First-principles data

## SrMnSe2O6 (space group P21/c)
r²SCAN+U results
magnetic moment: 0.0 μ_B/atom

## Ho4Ni10In21 (space group C2/m), interstitial H
r2SCAN results
remark: 4f moments left out
Eb of one added H atom: -0.09 eV
partial atomic volume of a single added H atom: 3.1 Å3
change in total magnetic moment of the cell on adding one H atom: 0.00 μB

## ZnCdTe2 (space group I-42d), point defect Cu_Zn
the study of a defect (r²SCAN+rVV10, against HSE06's band edges) results
defect formation energy for a midgap Fermi level, minimized over the allowed atomic chemical potentials: 0.04 eV

## Bi2AuRb (space group P2/m)
r²SCAN+rVV10 results
volume: 35 Å3/atom

## VCa16Si7O32 (space group P1)
r2SCAN results
density: 3.36 g/cm^3
signed distance to the hull of all other phases (positive above): 21 meV atom⁻¹
atomisation energy per atom: 6.16 eV/atom

## NiSb2O6 (space group P42/mnm)
r²SCAN+U+rVV10 results
K0: 207 GPa

## Sc5AsS4 (space group Immm)
r²SCAN+rVV10 results
volume: 18 Å3/atom

## ZrSi2-type TiGe2(1 3 1) slab
r2SCAN results
E_surf: 1.1 J m⁻²